According to HSE06, MgPtCuIn in F-43m has a lowest zone-centre optic mode frequency (negative when imaginary) of 85.62 cm⁻¹.
According to SevenNet-0+D3(BJ) (machine-learned potential), S1 Te1 W1 in R3m (+1% biaxial strain in the (0001) plane) has a lowest zone-centre optic mode frequency (negative when imaginary) of 23.56 cm⁻¹.
According to HSE06, Co2 I1 Li1 O6 in R3 has a lowest zone-centre optic mode frequency (negative when imaginary) of 191.4 cm⁻¹.
At the r²SCAN level, P1 Pt5 Zn1 in P4/mmm shows a lowest zone-centre optic mode frequency (negative when imaginary) of 60.24 cm⁻¹.
According to PBEsol, Hf3 Nb1 Pd8 in C2/m (on the lattice of NbV3Pd8) has a lowest zone-centre optic mode frequency (negative when imaginary) of 101.7 cm⁻¹.
According to PET-MAD-S 1.6 (machine-learned potential), Ga3 Si1 Sr1 in I4mm has a lowest zone-centre optic mode frequency (negative when imaginary) of 85.13 cm⁻¹.
At the vdW-DF2 level, TiRuRhGe in F-43m (on the lattice of MnRuRhGe) shows a lowest zone-centre optic mode frequency (negative when imaginary) of 95.80 cm⁻¹.
According to MACE-MPA-0 (machine-learned potential), cubic SrFeO3 (+1.5% uniaxial strain along [001]) has a lowest zone-centre optic mode frequency (negative when imaginary) of 124.5 cm⁻¹.
According to HISS, K4Na2PSb in P-6m2 has a lowest zone-centre optic mode frequency (negative when imaginary) of 55.33 cm⁻¹.
At the PET-OMat-S (machine-learned potential) level, Ni2 Y1 Zn3 in Cmmm shows a lowest zone-centre optic mode frequency (negative when imaginary) of 22.36 cm⁻¹.
According to HSE06, Ga1 Ge1 Mn1 in P4/nmm has a lowest zone-centre optic mode frequency (negative when imaginary) of 81.53 cm⁻¹.
According to PBEsol, Al2 As1 P1 in P3m1 (+2.4% biaxial strain in the (0001) plane, other dimensions held) has a lowest zone-centre optic mode frequency (negative when imaginary) of 86.94 cm⁻¹.
According to r2SCAN+D3(BJ), Al1 Ir1 Li1 Ta1 in F-43m (+4.5% biaxial strain in the (001) plane, other dimensions held) has a lowest zone-centre optic mode frequency (negative when imaginary) of 138.8 cm⁻¹, a mean electronic dielectric constant ε∞ of 19.15 and an isotropically averaged refractive index n(λ → ∞) of 4.376.
According to SevenNet-l3i5 (machine-learned potential), Mg2TiZn6 in P6/mmm has a lowest zone-centre optic mode frequency (negative when imaginary) of 53.84 cm⁻¹.
At the MACE-MPA-0 (machine-learned potential) level, K1 S8 in I4/mmm shows a lowest zone-centre optic mode frequency (negative when imaginary) of -109.3 cm⁻¹.
At the PBEsol level, Cd3 Hg3 Se5 Te1 in P3m1 shows a lowest zone-centre optic mode frequency (negative when imaginary) of 15.63 cm⁻¹.
At the r²SCAN level, In8PAs7 in R3m shows a lowest zone-centre optic mode frequency (negative when imaginary) of 23.33 cm⁻¹, an isotropic average of the lattice thermal conductivity tensor at 300 K of 21.24 W m-1 K-1, a 300 K lattice thermal conductivity (LTC) transverse to the c axis of 21.67 W m-1 K-1, a phonon thermal conductivity along the c-axis at 300 K of 20.39 W m-1 K-1 and an isotropic average of the lattice thermal conductivity tensor at 300 K in the absence of isotopic disorder of 21.28 W m-1 K-1.
According to SevenNet-0 (machine-learned potential), Ge1 Hf1 Mo1 in Pnma (+0.5% biaxial strain in the (010) plane) has a lowest zone-centre optic mode frequency (negative when imaginary) of 58.30 cm⁻¹.
At the PBEsol level, N1 Sc6 Sn2 in Fm-3m shows a lowest zone-centre optic mode frequency (negative when imaginary) of 104.4 cm⁻¹, an electron-phonon coupling parameter of 0.441 and an electron mean free path at 300 K of 2.706 nm.
At the LDA level, In1 Pt2 Zn1 in Pmmm shows a lowest zone-centre optic mode frequency (negative when imaginary) of 70.81 cm⁻¹.
According to N12, Cd3 Hg2 S4 Te1 in Imm2 (at 1 GPa) has a lowest zone-centre optic mode frequency (negative when imaginary) of 25.41 cm⁻¹.
At the r²SCAN level, Ru5 Si1 in Cmmm shows a lowest zone-centre optic mode frequency (negative when imaginary) of 65.02 cm⁻¹.
At the PBEsol+D3(BJ) level, cubic Cu3N (+2.25% biaxial strain in the (001) plane, other dimensions held) shows a lowest zone-centre optic mode frequency (negative when imaginary) of 34.02 cm⁻¹.
At the WC level, Cd2 Cs1 Na1 Sb2 in P-3m1 shows a lowest zone-centre optic mode frequency (negative when imaginary) of 46.56 cm⁻¹.